According to PBE, ordered Sc<sub>0.6</sub>In<sub>0.2</sub>Ga<sub>0.2</sub>N (Cm, no. 8) (remark: doubtful) has an electron effective mass of 0.71 mₑ.